Simulation summary

BEEF-vdW predicts that TiPt2Se3Te3 [P3m1] has a density of states within about 0.4 eV of the Fermi level of 0.463 states/eV per atom, a spin polarisation near the Fermi level of 30.76 % and a largest spin moment on one atom of 0.369 μB.
PET-OMAD-S (machine-learned potential) gives ordered CdSe0.125S0.125Te0.75 [Pm] a shear modulus (Hill average) of 14.27 GPa, a Young's modulus (Hill average) of 38.54 GPa, a highest zone-centre vibration of the computed cell of 255.8 cm⁻¹, an energy of mixing from Cd4STe3 and Cd4SeTe3 in the R3m structure of -0.487 meV/atom, a Poisson's ratio (Hill average) of 0.351 and a longitudinal speed of sound in a polycrystal of 3.291 km/s.
HISS predicts that an ultrathin sheet of ZrVSe4 [P2/m] (2-layer slab) has a calculated band gap of 0.00 eV.
SOGGA gives the (0 1 0) face of η-AuSn4 [Ccce] (thickness t = 17.6 Å) a work function of 4.01 eV.
DFT (PBEsol) gives the (1 0 1) face of CsRh2As2 [I4/mmm] (thickness t = 3.8 Å) (remark: doubtful) a density of states within about 0.2 eV of the Fermi level of 1.031 states/eV per atom.
HSE03 predicts that the (1 0 0) face of ZrIrCu [Cmcm] (thickness t = 8.4 Å) has a density of states within about 0.2 eV of the Fermi level of 0.511 states/eV per atom.
rev-vdW-DF2 predicts that a Br substitutional on Se in Hf2SnS5Se [P3m1] (1 out of 4) has a calculated widest gap near the Fermi level of 0.718 eV and a calculated gap between filled and empty levels of 0.000 eV.
DFT (PBEsol) predicts that ordered Sc4SnSe1.5S1.5 [C2/m] has a formation energy of -1.50 eV per atom.